Simulation summary

* clean amorphous InGaZnO4, surface Ga atom (bonded to 4 O, and to S of the adsorbate; 1.7 Å below the adsorbate-free surface's top heavy atom) beside intact adsorbed H2S, adsorbate coverage of 0.86 per nm²: r2SCAN ΔSCF on r2SCAN+rVV10 geometries (remark: its lab check passed, but had no case like this; one small patch, and a learned potential made the glass; at best metastable, as a reacted form is lower) Ga 2p3/2 chemical shift referenced to the substrate's own Ga 2p3/2 line -0.16 eV, Ga 2p3/2 CLS in the initial-state approximation, relative to the substrate peak -0.34 eV, final-state term of ΔE_B(Ga 2p3/2) relative to the substrate peak 0.18 eV